Computed values

| Crystal | System | Functional | Remark | Solute binding energy at the most stable site relative to a substitutional site in bulk IrAl, negative if bound [eV] |
|---|---|---|---|---|
| substitutional Mg on the Ir site at the Σ3 (111)[1-10] symmetric tilt grain boundary of CsCl-type IrAl | solute coverage of one atom per 0.62 nm² | r2SCAN meta-GGA | not checked against measurements | -0.85 |